Formula & System & Theory & Remark & Effective CN of Ta atoms & Largest Ta displacement magnitude u$_{max}$ from ideal positions [Å] & Average Li bond length [Å] & Smallest nearest-neighbor distance around Li [Å] & Effective CN of Li atoms & Largest Li displacement magnitude u$_{max}$ from ideal positions [Å] \\
\hline
(Ta, Li) co-doped anatase TiO$_{2}$ (3 Ta_Ti + 1 Li_Ti in 16 f.u.) & most stable configuration found, fully relaxed cell, orthorhombic Pmm2 & r2SCAN+rVV10 & not checked against measurements & 5.8 & 0.07 & 2.037 & 1.952 & 5.6 & 0.09 \\